DFT results

Crystal & Symmetry & Case & Theory & Remark & Result \\
\hline
Sn3Si2 & #44 & -0.5% uniaxial strain along [010] & DFT-r2SCAN & - & lowest optical phonon at the zone centre (negative if imaginary) 39.49 cm⁻¹ \\
SrHSBr & #186 & - & DFT-HSE06 & - & formation energy -1.54 eV/atom \\
CrAl4 & #229 & - & DFT-HSE06 & - & shear modulus (Hill average) 73.64 GPa; Young's modulus (Hill average) 177.0 GPa; elastic constant C11 223.4 GPa; elastic constant C12 36.61 GPa; elastic constant C44 62.78 GPa; highest zone-centre vibration of the computed cell 424.4 cm⁻¹ \\
InZn2Sn & #225 & - & DFT (LDA) & doubtful & mean Fermi velocity 10.51 10⁵ m/s \\
arsenopyrite-type iridium pernitride & - & +2.4% biaxial strain in the (010) plane, other dimensions held & DFT-r2SCAN & - & computed smallest direct gap 0.944 eV \\
MoC (molybdenum monocarbide) & #63 & at 12 GPa & HSE12 & - & density of states within about 0.2 eV of the Fermi level 0.327 states/eV per atom; mean Fermi velocity 8.123 10⁵ m/s \\
Ti2ZrC & #194 & - & r2SCAN+SOC & - & density of states within about 0.2 eV of the Fermi level 0.625 states/eV per atom \\
TiMoCu2 & Imm2 & on the lattice of TiMoAl2 & vdW-DF-cx & - & density of states within about 0.2 eV of the Fermi level 1.257 states/eV per atom; mean Fermi velocity 1.721 10⁵ m/s \\
Al3GaSb2Bi2 & #42 & - & MACE-MPA-0 (machine-learned potential) & - & volume 31.4 Å³/atom \\
K3TlIn2I6 & #8 & - & WC & - & hole mass (harmonic mean over directions) 1.183 m_e; energy of mixing from KTlI2 and KInI2 in the R3m structure -0.027 meV/atom \\
BaCa3Zn4Ge4 & #12 & - & DFT-r2SCAN & without LO-TO splitting & highest zone-center phonon frequency 235 cm-1 \\
Y4AgAl3 & #47 & - & PET-OMAD-S (machine-learned potential) & - & volume 22.9 Å³/atom \\